Simulation summary

1. a-Al₂O₃ with an OH site density of 7.2 sites/nm², reaction [C6H6N]* + WCl5 → Cl* + [C6H6N]WCl4 at a full inhibitor layer of aniline (bound by aniline + OH* → C6H6N* + H2O; 4.5 per nm²), less one molecule per cell,, 1.11 nm² cell: r2SCAN+rVV10 (remark: one patch of a glass that a learned potential made; the slab has a lower form) q_B(reacting Al, TS) from Bader charge analysis 2.56 e, q_B(reacting N, TS) from Bader charge analysis -1.47 e, q_B(reacting W, TS) from Bader charge analysis 2.16 e, q_B(reacting Cl, TS) from Bader charge analysis -0.66 e